First-principles data

When tetragonal FrLiPo(1 0 0) (No. 129) (slab thickness = 10.3 Å) is calculated with PET-MAD-S 1.6 (machine-learned potential), the surface energy is 0.27 J/m².
We ran GGA-PBEsol on hexagonal BaCuSi(11-20) (No. 187) (slab thickness = 8.2 Å) and found that its surface energy is 0.85 J/m².
When orthorhombic MgCu2SiS2Se2(1 1 0) (No. 42) (slab thickness = 13.8 Å) is calculated with HSE, the surface energy is 0.63 J/m².
We ran GGA-PBEsol on monoclinic Ca2Ti3O8(1 1 0) (No. 12) (slab thickness = 15.7 Å) and found that its surface energy is 0.89 J/m².
We ran GGA-PBEsol on tetragonal CdHg4S2Se3(1 0 0) (No. 119) (slab thickness = 4.3 Å) and found that its surface energy is 0.20 J/m².
We ran r²SCAN on orthorhombic SrLaIr2Ge4(0 1 0) (No. 38) (slab thickness = 8.8 Å) and found that its surface energy is 1.18 J/m².
When orthorhombic CeAl(1 1 0) (No. 63) (slab thickness = 20.2 Å) is calculated with GGA-PBEsol, the surface energy is 1.28 J/m².
When tetragonal RuPt(1 1 0) (No. 129) (slab thickness = 3.8 Å) is calculated with GGA-PBEsol, the surface energy is 2.79 J/m².
When monoclinic FePt2Ni6(0 0 1) (No. 12) (slab thickness = 21.6 Å) is calculated with GGA-PBEsol, the surface energy is 2.59 J/m².
We ran PET-OMat-S (machine-learned potential) on a (10-11)-oriented surface of rhombohedral SrTiO3 (strontium titanium oxide) (No. 148) (slab thickness = 8.9 Å) and found that its surface energy is 0.59 J/m².
We ran r²SCAN on monoclinic Rh3Sn4(1 0 0) (No. 12) (slab thickness = 18.8 Å) and found that its surface energy is 1.53 J/m².
We ran r²SCAN on a (11-20)-oriented surface of trigonal SrTa2O6 (strontium metatantalate) (No. 162) (slab thickness = 7.9 Å) and found that its surface energy is 1.06 J/m².